Calculated properties

When cyclo[C(CH3)CH2CH2CH2CH2]/HfSi(210) (Si termination, b < c < a) is calculated with rev-vdW-DF2, the shortest adsorbate-to-substrate C–Hf bond distance is 2.76 Å, the shortest adsorbate-to-substrate C–Si bond distance is 2.01 Å and the longest C-C bond length in the adsorbate is 1.55 Å.